SevenNet-l3i5 (machine-learned potential) run on LiLaRu2O6 (space group P4/mmm) finished: VRH shear modulus G = 30.41 GPa, E_VRH = 86.04 GPa, elastic constant C11 = 255.7 GPa, elastic constant C12 = 100.2 GPa, elastic constant C13 = 142.4 GPa, elastic constant C33 = 231.6 GPa
DFT (PBEsol) run on Sc2GeSe (space group Cmcm) finished: DOS within ~0.2 eV of EF = 0.446 states/eV per atom
HSE06 hybrid DFT run on CuReO4 (space group I41cd) finished: atomic volume = 16 Å³ per atom
r2SCAN+D3(BJ) run on chloranil (C6Cl4O2), at 1.5 GPa (remark: doubtful) finished: electron effective mass m* = 2.93 m_e
PET-OMat-S (machine-learned potential) run on InGa2BSb4 (space group P-4m2) finished: atomic volume = 28 Å³ per atom
DFT (PBEsol) run on YCo3Ni2 (space group P6/mmm), spins parallel finished: magnetization M = 0.8 Bohr magnetons per atom
MS-B86bl run on RbFeF6 (space group R-3m) finished: atomic volume = 18 Å³ per atom
HSE06 hybrid DFT run on YLuIn2Al4 (space group P4/mmm) (remark: without LO-TO splitting) finished: highest phonon wavenumber at q = 0 (without LO–TO splitting) = 274 cm^-1